1. B3NP2 in Imm2, uniaxial strain ε = +1.2% along [001]: r2SCAN meta-GGA V/N 9.7 Å³/atom